compound & space group & system & theory & density-of-states mass of the electrons in HSE06 [mₑ] \\
\hline
ordered Mg$_{1.5}$Zn$_{1.5}$InNS$_{3}$ & Pca2$_{1}$, no. 29 & carriers: electrons & HSE06 with spin-orbit coupling where it matters, at 300 K & 0.40 \\
Mg$_{2}$Zn$_{2}$InNS$_{4}$ & Pca2$_{1}$, no. 29 & - & HSE06 with spin-orbit coupling where it matters, at 300 K & 0.40 \\
HgGa$_{2}$O$_{4}$ & Fd$\bar{3}$m, no. 227 & - & HSE06 with spin-orbit coupling where it matters, at 300 K & 0.21 \\
Mg3Zn2In5N5S5 & Pmc21 & carriers: electrons & HSE06 with spin-orbit coupling where it matters, at 300 K & 0.23 \\